Relaxed structures from a DFT study of Si on Al's site near the interface of amorphous Al2O3 on amorphous SiO2

They can include metastable forms and reference structures, such as a clean host or a free molecule. Learned potentials proposed many of the starting structures, and made any amorphous part.

A periodic cell (Al103O296Si71, net moment 1 μB), relaxed in HSE06:
470
Lattice="11 11 0 -11 11 0 0 0 24.3453" pbc="T T T"
Al -5.61 12.025 0.006
Al 5.328 12.051 0.032
Al 2.442 2.565 0.059
O -7.172 9.33 0.111
O -7.387 12.259 0.091
Al 2.452 13.932 0.068
Al 2.087 19.838 0.076
O 3.846 8.94 0.233
O 0.798 1.945 0.275
Si -4.045 7.44 0.277
Si 7.01 7.463 0.274
O 0.923 13.075 0.255
O 3.067 17.214 0.349
Si -2.244 5.231 0.418
O 3.027 6.018 0.369
O 4.069 13.227 0.417
Si -2.14 16.303 0.428
O 2.114 10.638 0.641
Al -5.01 15.797 0.604
Al 5.89 15.861 0.622
Al -0.578 2.893 0.814
Al -0.508 13.967 0.841
O -9.271 10.422 0.875
Al 0.439 11.455 0.9
Al 0.156 0.384 1.014
Al -1.166 18.918 1.134
O -3.456 4.392 1.156
O 5.984 6.545 1.197
Al -1.271 7.824 1.188
O -3.069 8.359 1.243
O 8.032 8.359 1.204
O -3.343 15.451 1.196
O -5.028 6.583 1.288
Al -7.525 10.794 1.287
O -1.328 12.481 1.272
O 9.53 12.459 1.273
O 1.711 8.151 1.522
Al 3.623 10.234 1.524
O -1.589 6.106 1.644
O 5.039 11.258 1.647
O -1.472 17.186 1.642
O 1.787 19.065 1.63
O 2.718 3.265 1.688
O -5.814 11.378 1.685
O 2.557 14.598 1.74
Al 2.352 6.522 1.855
Al 2.37 17.455 1.925
Al 4.113 13.936 2.126
O -5.553 15.06 2.095
O 5.331 15.163 2.117
O -0.152 3.51 2.428
O -0.145 14.637 2.414
O -0.511 19.723 2.498
O 1.134 5.52 2.645
O -0.587 8.559 2.57
O 0.462 10.92 2.621
Al 8.436 12.239 2.602
Al -2.433 12.282 2.611
O 7.388 10.846 2.676
O -3.462 10.862 2.71
Al 1.261 20.488 2.738
Al 7.417 9.11 2.809
Al 1.15 9.268 2.839
O -10.595 11.154 2.805
Al -6.955 14.441 2.814
Al -0.719 5.175 2.899
Al 5.399 6.851 2.92
Al -3.628 9.145 2.856
O -7.847 10.054 2.917
O 1.204 16.576 2.901
Al 1.543 3.722 2.962
Al -3.936 4.118 2.983
Al -5.629 6.74 2.983
O 5.819 8.501 2.96
O 7.009 13.291 2.98
Al -3.834 15.177 3.011
Al -0.674 16.284 2.963
O 2.979 9.935 3.117
O -3.853 13.32 3.077
O 3.622 6.672 3.179
O -5.314 8.504 3.163
Al 5.859 11.873 3.169
Al -5.063 11.96 3.193
Al 1.49 14.729 3.163
O 3.638 17.543 3.24
O 4.364 12.988 3.584
O -2.308 4.407 3.682
O -6.616 12.981 3.748
O -2.236 15.517 3.696
O 1.629 13.035 3.87
O -4.737 16.623 3.936
O 1.699 2.14 3.962
O 2.993 4.286 3.978
O -4.646 5.63 3.957
Al -6.569 9.575 4.006
Al 0.284 11.953 4.04
O -2.688 8.341 4.068
O 8.416 8.422 4.051
O 9.281 12.239 4.113
O -1.447 12.389 4.062
Al 0.111 1.204 4.275
O -0.823 6.256 4.255
Al -0.844 7.994 4.3
O -0.791 17.379 4.309
Al -0.749 19.123 4.253
O 2.734 15.098 4.417
O 1.041 19.681 4.374
O 0.93 8.578 4.46
O -5.367 10.794 4.544
Al 3.825 10.316 4.611
O 5.514 10.875 4.622
Al 3.144 5.859 4.753
Al 3.006 16.776 4.779
Si -7.902 12.966 4.933
Al 3.116 13.356 4.953
Al -1.911 5.213 5.272
Al -1.842 16.27 5.333
O -7.302 8.746 5.405
O -0.298 2.685 5.478
O 3.553 8.826 5.543
O 0.234 10.912 5.516
Al -1.623 13.38 5.523
O -0.091 14.207 5.468
Al -2.04 2.046 5.643
O -10.857 10.908 5.584
O -8.098 11.5 5.598
O 2.957 11.538 5.557
Al -4.799 5.968 5.774
Al -3.092 8.238 5.814
Al 7.926 8.2 5.773
O 4.402 16.702 5.802
Al -4.807 16.967 5.793
Al 1.97 19.405 5.797
O 4.384 5.756 5.927
O 1.924 6.568 5.931
Al 1.869 8.329 5.897
O -2.988 6.386 6.045
O -3.016 17.399 5.987
O -4.874 7.76 6.149
O 6.112 7.785 6.115
O -1.189 8.292 6.134
O 7.975 9.992 6.083
O -2.993 10.062 6.058
Al 6.572 11.039 6.098
Al -4.471 11.078 6.125
O -2.578 14.726 6.093
O 2.014 17.664 6.065
O -2.444 3.698 6.241
O 6.998 12.74 6.171
O -1.126 19.365 6.152
O -4.317 12.731 6.413
Al -1.305 10.463 6.477
O -0.649 5.394 6.587
Al 9.698 10.267 6.572
Al -9.449 11.101 6.609
Al 1.616 11.122 6.61
O 3.567 13.933 6.649
O -0.632 16.509 6.676
Al -6.244 8.644 6.818
Al 4.765 8.637 6.809
O -1.517 12.239 6.84
Al -0.346 3.68 6.925
O 6.096 15.558 6.948
O 9.324 12.028 7.013
Al 0.03 14.946 7.016
O -4.897 15.637 7.049
Al -3.885 14.216 7.144
O -5.332 10.069 7.216
O 5.59 10.152 7.203
Al 7.143 14.204 7.157
Al 4.327 15.543 7.24
O -9.193 9.456 7.274
O 1.711 9.461 7.319
O -7.368 14.007 7.31
O 1.255 4.071 7.503
Al 4.349 4.603 7.525
Al 1.559 5.784 7.535
Al -1.26 6.799 7.537
O 1.624 15.262 7.627
O 1.326 12.426 7.723
Al -1.143 17.894 7.659
O 1.156 1.312 7.799
Al 1.876 16.995 7.777
Al 2.188 2.744 8.211
O -0.834 10.439 8.195
Al 2.544 13.804 8.235
O 3.145 5.773 8.309
O 10.174 10.272 8.314
O 3.575 16.889 8.297
O 0.37 6.856 8.383
O 4.053 8.769 8.428
Al -0.434 12.302 8.362
O -0.732 14.114 8.396
O -2.328 19.043 8.44
Al -0.57 1.141 8.451
O -0.961 2.972 8.455
O -2.231 8.075 8.482
O -6.928 8.793 8.457
O 0.516 17.966 8.473
O -2.307 5.618 8.71
O -2.068 16.696 8.798
O 7.302 14.237 8.941
O -3.505 14.311 8.918
O 4.264 14.607 8.931
Al 2.484 9.317 8.98
Al -8.505 9.386 8.975
Al -5.235 9.639 8.967
Al 5.758 9.644 8.95
Al -2.031 9.671 9.236
Al 8.895 9.555 9.32
O -3.629 10.39 9.32
O 7.361 10.429 9.294
Al -1.895 15.037 9.338
Al -2.047 3.977 9.392
Al -3.245 6.963 9.382
O -6.356 15.216 9.352
Al -3.272 17.844 9.46
O -4.741 7.92 9.598
O 6.229 8.011 9.595
O 5.085 11.127 9.717
O -5.888 11.154 9.686
O -8.528 10.859 9.94
O 1.994 13.69 9.934
Al 5.798 14.616 9.856
O 1.917 2.743 9.965
O 2.451 10.778 9.96
Al -4.789 14.958 9.996
Al 3.42 5.251 10.1
Al 3.743 16.357 10.089
Al 0.648 6.837 10.152
O 1.982 8.06 10.206
O -0.113 12.01 10.179
O 1.828 16.428 10.159
Al 0.784 17.88 10.246
O -0.159 0.943 10.259
O 1.595 5.372 10.32
O 5.649 16.281 10.337
O 2.016 19.199 10.266
O -4.377 16.615 10.354
Al 6.695 11.622 10.531
Al -4.294 11.712 10.484
O -1.445 9.874 10.844
Al -9.405 12.215 10.82
Al 1.632 12.195 10.806
O -1.219 4.143 10.918
O 9.445 9.835 10.935
O -2.658 12.241 10.874
O 8.306 12.232 10.944
O -1.255 15.116 10.94
O 4.151 6.665 11.021
O -3.19 6.717 11.11
Al 4.061 10.74 11.092
Al -6.938 10.866 11.068
O 5.915 13.393 11.131
O -4.916 13.563 11.137
O 4.068 17.859 11.089
O -2.917 18.39 11.09
Al -5.101 6.964 11.188
Al 6.035 7.15 11.204
O -0.665 7.255 11.151
Si -1.32 11.426 11.196
Si 9.627 11.373 11.273
Al 1.604 14.934 11.272
Al 1.422 3.913 11.401
O -0.374 18.389 11.363
Si 3.05 7.798 11.498
Si -7.972 7.995 11.597
O 3.844 9.135 11.684
O 3.399 15.127 11.675
O 3.233 4.126 11.757
O -7.199 9.332 11.81
O -5.18 11.031 11.918
O 5.836 10.883 11.953
Si -1.923 7.069 12.123
O 3.088 11.845 12.078
O -7.934 11.951 12.066
O 0.902 2.313 12.221
O -3.408 3.978 12.23
O 1.006 13.352 12.18
Si -1.746 18.303 12.192
Si -1.83 4.285 12.414
Si -1.778 15.365 12.447
O -3.353 15.03 12.523
Si 6.452 13.946 12.618
O 0.993 15.97 12.566
O 2.123 7.25 12.682
O -0.825 11.69 12.709
Si -4.526 13.993 12.7
O 0.864 4.873 12.778
O -4.955 7.746 12.752
O 6.153 7.771 12.829
O 10.13 11.598 12.79
O 2.151 18.389 12.786
O -1.735 5.757 13.042
O -1.695 16.871 12.956
O -2.402 8.243 13.118
Si 3.679 3.995 13.325
Si -0.163 13.049 13.308
Si 3.744 14.996 13.28
Si -0.254 1.986 13.353
O -1.305 3.178 13.431
O -5.717 14.866 13.355
O 5.346 14.85 13.369
O -2.253 19.303 13.375
Si 6.126 11.219 13.513
Si -4.914 11.253 13.497
O 6.872 12.673 13.519
O -1.113 14.313 13.458
Si 1.721 16.997 13.539
Si 1.676 5.96 13.605
O -4.16 12.693 13.592
Si 3.265 12.045 13.704
Si -7.775 12.064 13.705
Si -3.902 8.406 13.763
Si 7.193 8.421 13.873
O -7.885 13.639 14.035
O 3.152 13.636 13.962
O 3.075 5.268 14.13
O -4.102 10.007 14.063
O 3.114 16.271 14.052
O 6.949 10.027 14.161
O -6.367 11.437 14.175
O 4.679 11.452 14.191
O -8.898 11.184 14.447
O 2.165 11.158 14.469
O 0.741 17.442 14.72
O 0.755 6.545 14.78
O 0.211 12.722 14.838
O 0.156 1.762 14.886
O -3.975 7.728 15.227
O 6.999 7.737 15.325
Si -9.946 11.634 15.598
Si 1.077 11.594 15.586
O 0.23 10.354 16.132
Si 0.007 6.529 16.194
Si 0.049 17.51 16.157
O 0.198 21.408 16.151
O -1.182 5.435 16.362
O -1.173 16.462 16.354
O -0.553 18.982 16.445
O -0.65 7.979 16.483
Si -4.124 7.827 16.823
O 1.845 12.243 16.826
O -9.146 12.302 16.808
Si 6.838 7.798 16.917
O 1.198 17.17 17.225
O 1.122 6.21 17.303
O 5.413 7.156 17.346
O -5.586 7.294 17.258
Si -0.292 9.336 17.273
O -3.86 9.397 17.278
Si -0.305 20.347 17.256
O 7.022 9.372 17.4
O -3.2 6.682 17.492
O 8.166 12.127 17.569
O -2.778 12.17 17.552
O -3.159 17.718 17.577
Si -2.166 5.466 17.658
O 1.704 14.646 17.747
Si -2.099 16.52 17.688
O 1.511 3.66 17.828
O -2.806 3.956 17.808
O -7.856 8.178 17.867
O -2.73 15.008 17.866
O 3.218 8.192 17.977
O 9.41 9.901 18.038
Si -3.008 10.583 18.045
O -1.527 9.967 18.08
Si 7.946 10.549 18.093
Si 1.788 2.121 18.175
Si 1.869 13.111 18.159
Si 1.912 16.165 18.239
O 3.48 16.585 18.239
Si 1.791 5.171 18.319
O 3.369 5.55 18.302
Si -6.78 7.038 18.28
Si 4.2 6.957 18.361
O 0.758 8.994 18.435
O 0.741 20.084 18.443
Si -2.941 13.525 18.504
Si 8.005 13.493 18.5
O -1.307 5.941 18.949
Si -8.756 8.965 18.939
O 3.295 12.888 18.885
O -7.783 13.005 18.922
O -1.155 17.047 18.902
Si 2.224 8.879 19.038
O -8.148 10.427 19.122
O -4.452 13.311 19.084
O 6.501 13.28 19.102
O 0.712 1.405 19.191
O 0.76 12.537 19.223
O 2.714 10.358 19.37
O -3.731 10.798 19.491
O 7.309 10.81 19.577
O 1.189 16.25 19.695
O -1.971 2.458 19.787
O 1.064 5.283 19.774
O -6.318 7.231 19.838
O -1.929 13.453 19.797
O 4.665 7.07 19.926
Si -7.657 11.727 19.908
Si 3.344 11.691 19.973
Si -4.641 12.023 20.067
Si 6.335 12.007 20.107
Si -0.268 16.75 20.219
Si -0.418 5.722 20.277
O 4.867 11.401 20.275
O -6.137 11.514 20.268
O 2.319 19.129 20.323
O 2.282 7.943 20.362
Si 0.773 1.268 20.829
Si 0.804 12.349 20.849
O -1.237 15.735 21.006
O -1.311 4.674 21.124
Si 3.606 7.383 21.122
Si -7.338 7.595 21.054
Si -1.356 3.086 21.161
O -8.659 11.985 21.179
O 2.382 12.135 21.229
Si -1.369 14.166 21.152
O -0.233 6.918 21.315
O 0.025 17.86 21.321
O 0.195 2.667 21.369
O -0.073 11.156 21.48
O -4.258 12.502 21.524
O 0.138 13.665 21.483
O -0.15 0.179 21.563
O 6.633 12.569 21.569
O -6.722 8.844 21.881
O 4.21 8.613 21.991
O 3.406 17.358 22.039
O 3.329 6.122 22.074
O -1.182 19.929 22.069
O -1.291 9.045 22.156
O -2.329 13.887 22.415
O -2.195 2.612 22.459
Si -0.193 7.912 22.561
Si 9.888 10.422 22.64
Si -0.053 18.869 22.555
Si -1.015 10.543 22.657
O 8.405 11.048 22.683
Si 7.689 12.484 22.761
Si -3.306 12.661 22.781
O 1.311 8.444 22.851
O -2.383 11.344 22.91
O 1.399 19.484 22.913
Si -6.047 9.317 23.238
O -5.385 10.737 23.245
O 2.526 15.119 23.2
O 2.602 3.833 23.27
Si 4.875 9.211 23.299
O 5.047 10.783 23.261
Si 3.483 16.401 23.342
Si 3.471 5.175 23.394
O 5.029 15.909 23.53
O -4.892 8.225 23.576
O 6.246 8.407 23.61
O -5.963 15.745 23.568
O -3.164 6.276 23.898
O -3.106 17.3 23.885
O -0.689 7.362 24.002
O -0.584 18.314 23.98
O -0.294 10.385 24.102
O 6.885 12.743 24.133
O -4.218 13.015 24.079
O -1.144 4.24 24.245
O -1.073 15.285 24.229
O -0.603 21.334 24.171
Al 2.003 8.974 24.298

A periodic cell (Al103O296Si71, charge -1), relaxed in HSE06:
470
Lattice="11 11 0 -11 11 0 0 0 24.3453" pbc="T T T"
Al 2.42 2.567 0.025
Al 5.323 12.046 0.026
O -7.183 9.341 0.116
O -7.411 12.263 0.061
Al 2.428 13.915 0.069
Al 2.08 19.85 0.075
O 0.77 1.956 0.24
O 3.858 8.953 0.221
Si -4.048 7.448 0.298
Si 7 7.452 0.281
O 0.896 13.059 0.257
O 3.038 17.207 0.342
Si -2.266 5.235 0.402
O 3.027 6.026 0.354
O 4.041 13.198 0.401
Si -2.172 16.274 0.441
O 2.104 10.627 0.644
Al -5.045 15.793 0.628
Al 5.869 15.86 0.618
Al -0.613 2.901 0.771
O -9.293 10.435 0.842
Al 0.423 11.439 0.907
Al -0.531 13.946 0.858
Al 0.134 0.39 0.979
O -3.469 4.386 1.138
Al -1.183 18.882 1.143
O 5.967 6.545 1.203
Al -1.268 7.816 1.179
O 8.023 8.345 1.213
O -3.032 8.369 1.22
O 9.499 12.466 1.24
O -3.377 15.438 1.211
O -5.035 6.558 1.27
Al -7.544 10.809 1.297
O -1.353 12.464 1.294
O 1.755 8.151 1.528
Al 3.619 10.233 1.526
O 2.703 3.288 1.634
O -1.605 6.103 1.629
O 5.04 11.254 1.642
O -1.49 17.159 1.645
O 1.789 19.079 1.632
O -5.836 11.404 1.667
O 2.541 14.565 1.742
Al 2.356 6.506 1.857
Al 2.374 17.468 1.932
Al 4.102 13.909 2.115
O -5.585 15.074 2.121
O 5.325 15.118 2.093
O -0.194 3.524 2.376
O -0.157 14.623 2.425
O -0.521 19.68 2.501
O 1.111 5.518 2.604
O -0.543 8.526 2.554
O 0.458 10.911 2.628
Al 8.428 12.247 2.59
Al -2.463 12.279 2.638
O 7.388 10.844 2.675
Al 1.226 20.49 2.73
Al 7.414 9.108 2.817
Al 1.16 9.258 2.838
O -3.495 10.872 2.752
O -10.686 11.118 2.767
Al -6.99 14.394 2.796
Al 1.508 3.711 2.903
Al -0.738 5.18 2.882
Al 5.391 6.847 2.936
Al -3.633 9.137 2.857
O -7.951 10.149 2.931
O 1.192 16.57 2.882
Al -3.957 4.127 2.977
Al -5.621 6.82 2.988
O 5.816 8.497 2.967
O 7 13.289 2.979
Al -3.861 15.17 3.034
Al -0.683 16.27 2.971
O -5.199 8.474 3.096
O 2.984 9.944 3.123
O -3.877 13.324 3.098
O 3.618 6.664 3.195
Al 5.859 11.872 3.171
Al -5.1 11.952 3.197
Al 1.484 14.726 3.165
O 3.64 17.521 3.23
O 4.347 12.969 3.583
O -2.321 4.419 3.669
O -6.671 12.96 3.731
O -2.252 15.51 3.709
O 1.639 2.115 3.838
O 2.952 4.282 3.931
O -4.679 5.613 3.944
O 1.612 13.034 3.889
Al 0.269 11.946 4.046
O -4.734 16.632 3.954
O -2.618 8.39 4.07
O 8.411 8.422 4.062
O 9.266 12.263 4.106
O -1.46 12.386 4.081
Al 0.091 1.208 4.222
O -0.807 6.246 4.256
Al -0.827 7.987 4.298
O -0.795 17.367 4.316
Al -0.757 19.111 4.257
Al -7.088 10.211 4.442
O 2.726 15.096 4.42
O 1.023 19.686 4.387
O 0.941 8.582 4.468
Al 3.826 10.326 4.616
O -5.437 10.874 4.614
O 5.518 10.873 4.628
Al 3.15 5.818 4.762
Al 3.022 16.777 4.766
Si -8.036 13.097 5.018
Al 3.108 13.358 4.956
Al -1.903 5.203 5.268
Al -1.846 16.264 5.345
O -8.126 11.335 5.402
O -0.296 2.704 5.464
O -7.368 8.78 5.471
O 0.233 10.905 5.525
Al -1.642 13.38 5.541
O -0.114 14.222 5.473
Al -2.025 2.069 5.642
O 3.56 8.839 5.555
O -10.873 10.928 5.564
O 2.959 11.542 5.569
Al -4.797 5.965 5.754
Al -3.093 8.237 5.789
Al 7.924 8.202 5.785
O 4.397 16.712 5.813
Al -4.807 16.968 5.812
Al 1.917 19.378 5.832
O 4.388 5.706 5.941
O 1.945 6.569 5.941
Al 1.879 8.328 5.9
O -2.982 6.387 6.015
O -3.01 17.407 5.998
O 6.106 7.784 6.128
O 7.978 9.994 6.09
O -2.995 10.06 6.079
Al 6.575 11.042 6.102
Al -4.467 11.092 6.15
O -2.583 14.734 6.123
O 2 17.641 6.066
O -2.47 3.706 6.218
O -4.864 7.744 6.175
O -1.175 8.278 6.155
O 6.986 12.737 6.187
O -1.116 19.368 6.159
Al -1.305 10.456 6.492
O -4.268 12.73 6.493
O -0.638 5.384 6.595
Al 9.698 10.281 6.572
Al -9.45 11.101 6.566
Al 1.615 11.122 6.615
O 3.564 13.938 6.654
O -0.635 16.514 6.691
Al -6.241 8.62 6.813
Al 4.767 8.649 6.821
Al -0.262 3.686 6.91
O -1.498 12.238 6.853
O 9.331 12.044 7.013
Al 0.023 14.949 7.021
O 6.092 15.566 6.955
Al 7.138 14.21 7.147
O -4.855 15.69 7.111
O -5.349 10.066 7.215
O 5.605 10.154 7.219
Al -3.886 14.238 7.195
Al 4.328 15.551 7.239
O -9.236 9.471 7.289
O 1.716 9.462 7.329
O 1.341 4.072 7.479
Al 1.603 5.793 7.549
Al -1.238 6.813 7.526
Al 4.404 4.633 7.628
O -7.181 14 7.618
O 1.617 15.258 7.637
O 1.331 12.424 7.735
Al -1.139 17.908 7.659
O 1.198 1.302 7.785
Al 1.874 16.989 7.777
Al 2.257 2.733 8.212
O -0.828 10.442 8.213
Al 2.544 13.806 8.238
O 3.169 5.818 8.347
O 10.174 10.287 8.315
O 3.57 16.887 8.303
Al -0.543 1.154 8.436
O -0.917 2.992 8.431
O 0.392 6.854 8.388
O 4.059 8.784 8.444
Al -0.43 12.305 8.37
O -0.726 14.118 8.412
O -2.326 19.057 8.433
O -2.202 8.08 8.507
O -6.938 8.794 8.459
O 0.527 17.98 8.473
O -2.301 5.626 8.695
O -2.029 16.721 8.84
O 7.318 14.239 8.934
O 4.269 14.609 8.939
Al 2.487 9.327 8.989
Al -8.512 9.397 8.971
Al -5.241 9.636 8.963
Al 5.768 9.639 8.963
O -3.484 14.347 8.968
Al 8.912 9.556 9.335
Al -2.026 9.675 9.253
O -3.632 10.381 9.331
O 7.368 10.412 9.328
Al -2.025 3.986 9.357
Al -3.238 6.967 9.372
Al -1.87 15.055 9.361
O -6.254 15.398 9.463
Al -3.241 17.868 9.493
O -4.74 7.914 9.592
O 6.222 7.992 9.598
O 5.095 11.123 9.731
O -5.886 11.151 9.692
Al 5.814 14.618 9.848
O 1.996 13.701 9.942
O 1.909 2.757 9.97
O 2.457 10.788 9.974
O -8.527 10.863 9.951
Al 3.434 5.311 10.143
Al -4.726 15.005 10.084
Al 3.747 16.354 10.089
Al 0.658 6.851 10.156
O 1.991 8.081 10.232
O -0.109 12.02 10.193
O 1.828 16.432 10.165
Al 0.794 17.89 10.245
O -0.151 0.973 10.252
O 1.61 5.395 10.346
O 5.653 16.278 10.342
O 2.022 19.209 10.273
Al 6.704 11.62 10.543
Al -4.296 11.709 10.485
O -4.26 16.646 10.48
Al -9.399 12.229 10.818
Al 1.636 12.208 10.813
O -1.229 4.146 10.903
O -1.445 9.891 10.865
O 9.499 9.852 10.934
O -2.663 12.251 10.864
O 8.312 12.234 10.955
O -1.248 15.108 10.97
O -3.181 6.724 11.103
O 4.164 6.712 11.077
Al 4.064 10.756 11.103
Al -6.94 10.868 11.067
O 5.924 13.398 11.132
O 4.071 17.859 11.087
O -2.868 18.526 11.076
Al -5.095 6.96 11.179
Al 6.049 7.175 11.227
O -0.654 7.271 11.157
Si -1.324 11.446 11.204
O -4.909 13.575 11.175
Si 9.646 11.392 11.269
Al 1.602 14.945 11.279
Al 1.44 3.918 11.402
O -0.336 18.398 11.392
Si 3.046 7.832 11.539
Si -7.963 8 11.598
O 3.822 9.174 11.746
O 3.396 15.133 11.687
O 3.241 4.138 11.781
O -7.188 9.336 11.818
O -5.177 11.034 11.925
O 5.844 10.89 11.969
Si -1.918 7.075 12.119
O 3.102 11.875 12.081
O -7.926 11.96 12.067
O 0.915 2.321 12.231
O -3.411 3.992 12.238
O 1.01 13.362 12.192
Si -1.725 18.352 12.194
Si -1.83 4.29 12.4
Si -1.775 15.382 12.47
Si 6.453 13.956 12.618
O -3.336 15 12.585
O 0.997 15.986 12.574
O 2.119 7.261 12.711
O -0.85 11.732 12.721
Si -4.526 13.981 12.741
O 0.868 4.873 12.783
O -4.953 7.728 12.754
O 6.189 7.799 12.846
O 10.142 11.611 12.79
O 2.172 18.4 12.8
O -1.735 16.905 12.934
O -1.727 5.76 13.033
O -2.404 8.239 13.124
Si 3.681 3.995 13.348
Si -0.16 13.075 13.322
Si 3.742 15.003 13.289
Si -0.246 1.999 13.354
O -1.302 3.187 13.422
O -5.714 14.864 13.394
O 5.344 14.855 13.374
O -2.217 19.338 13.399
Si -4.924 11.238 13.507
Si 6.133 11.233 13.526
O 6.874 12.688 13.527
O -1.075 14.363 13.495
Si 1.727 17.01 13.544
Si 1.674 5.957 13.616
O -4.171 12.676 13.63
Si -7.779 12.061 13.704
Si 3.271 12.057 13.709
Si -3.906 8.391 13.767
Si 7.227 8.448 13.89
O -7.883 13.633 14.05
O 3.153 13.646 13.981
O -4.117 9.989 14.073
O 3.114 16.277 14.065
O 3.07 5.265 14.153
O 6.965 10.05 14.184
O -6.381 11.418 14.181
O 4.684 11.464 14.203
O -8.915 11.182 14.431
O 2.166 11.16 14.459
O 0.741 17.454 14.724
O 0.748 6.54 14.788
O 0.214 12.724 14.848
O 0.152 1.774 14.892
O -3.979 7.712 15.233
O 7.031 7.751 15.336
Si -9.951 11.638 15.591
Si 1.084 11.593 15.583
O 0.238 10.352 16.131
Si 0.005 6.528 16.202
Si 0.048 17.514 16.16
O 0.19 21.418 16.155
O -1.185 5.436 16.37
O -1.181 16.472 16.354
O -0.65 7.98 16.489
O -0.55 18.987 16.452
Si -4.127 7.82 16.828
O 1.863 12.236 16.819
O -9.13 12.299 16.792
Si 6.843 7.801 16.925
O 1.192 17.161 17.228
O 1.12 6.209 17.311
O 5.412 7.156 17.33
O -5.587 7.284 17.269
Si -0.29 9.338 17.274
O -3.863 9.392 17.276
Si -0.305 20.354 17.26
O 7.018 9.373 17.415
O -3.199 6.683 17.505
O -2.781 12.168 17.541
O 8.166 12.127 17.564
O -3.163 17.718 17.594
Si -2.164 5.467 17.669
O 1.691 14.635 17.748
Si -2.101 16.52 17.693
O 1.518 3.655 17.811
O -2.807 3.958 17.809
O -7.865 8.157 17.866
O -2.73 15.007 17.86
O 3.21 8.178 17.958
O 9.407 9.902 18.044
Si -3.011 10.582 18.039
O -1.529 9.97 18.074
Si 7.945 10.553 18.099
Si 1.792 2.117 18.159
Si 1.868 13.1 18.156
Si 1.904 16.154 18.243
O 3.474 16.569 18.24
Si 1.794 5.163 18.315
O 3.373 5.542 18.293
Si -6.785 7.023 18.287
Si 4.201 6.951 18.347
O 0.758 8.999 18.438
O 0.742 20.091 18.445
Si -2.944 13.522 18.495
Si 8.003 13.493 18.496
Si -8.753 8.958 18.936
O 3.291 12.892 18.892
O -7.785 13.001 18.918
O -1.155 17.04 18.908
O -1.301 5.937 18.958
Si 2.231 8.874 19.026
O -8.131 10.418 19.094
O -4.458 13.308 19.067
O 6.494 13.284 19.085
O 0.708 1.396 19.161
O 0.758 12.508 19.207
O 2.74 10.35 19.338
O -3.735 10.799 19.483
O 7.308 10.822 19.581
O 1.182 16.237 19.698
O -1.976 2.453 19.783
O 1.07 5.263 19.77
O -6.33 7.219 19.844
O -1.932 13.445 19.786
O 4.67 7.072 19.91
Si -7.659 11.716 19.896
Si 3.344 11.684 19.968
Si -4.645 12.025 20.059
Si 6.332 12.02 20.104
Si -0.274 16.735 20.229
Si -0.408 5.708 20.284
O 4.868 11.407 20.277
O -6.139 11.512 20.261
O 2.316 19.133 20.324
O 2.293 7.944 20.352
Si 0.761 1.249 20.799
Si 0.796 12.333 20.837
O -1.254 15.72 21.006
O -1.309 4.659 21.123
Si 3.618 7.386 21.114
Si -7.348 7.585 21.066
Si -1.366 14.148 21.147
Si -1.351 3.07 21.158
O -8.676 11.954 21.157
O 2.37 12.103 21.22
O 0.203 2.655 21.345
O -0.204 6.899 21.321
O 0.027 17.837 21.335
O 0.155 13.671 21.449
O -0.104 11.163 21.473
O 10.812 11.167 21.507
O -4.258 12.52 21.507
O 6.631 12.605 21.556
O -6.728 8.824 21.896
O 4.229 8.616 21.976
O 3.381 17.337 22.032
O -1.186 19.911 22.046
O 3.345 6.125 22.063
O -1.273 9.025 22.143
O -2.301 13.836 22.416
O -2.173 2.573 22.457
Si -0.168 7.905 22.563
Si 9.864 10.413 22.601
O 8.37 11.021 22.632
Si -0.057 18.862 22.559
Si -1.032 10.526 22.652
Si 7.683 12.469 22.75
O 1.333 8.455 22.839
Si -3.315 12.636 22.777
O -2.42 11.298 22.893
O 1.393 19.479 22.912
O 2.588 3.84 23.235
O -5.409 10.748 23.218
O 5.067 10.783 23.242
O 2.495 15.105 23.202
Si 4.888 9.213 23.289
Si -6.054 9.319 23.252
Si 3.458 16.386 23.344
Si 3.466 5.174 23.386
O 5 15.884 23.526
O -4.891 8.243 23.596
O 6.252 8.397 23.606
O -5.972 15.733 23.573
O -3.166 6.296 23.886
O -3.116 17.286 23.894
O -0.645 7.359 24.005
O -0.595 18.316 23.982
O -0.31 10.386 24.094
O 6.883 12.729 24.122
O -4.226 13.005 24.066
O -0.624 21.357 24.125
O -1.172 4.252 24.2
O -1.107 15.257 24.239
Al 2.018 8.96 24.3
Al -5.633 12.028 24.34
